DFT results

r2SCAN gives an added helium atom in amorphous Ti35Al15N50 (in one cell, at the highest saddle of the easiest endless path, with nearby atoms Ti 1.81, Ti 1.93, N 2.02, N 2.08 Å away) (remark: a learned potential made the glass; no mode is imaginary here, as the unstable one also moves the host) a He vib. freq. (lowest of 3, fixed host) of 421 cm-1, a vibrational wavenumber of He in the frozen host (intermediate of three modes) of 785 cm-1 and a vibrational frequency ν_max of He (highest of 3 modes, fixed host) of 908 cm-1.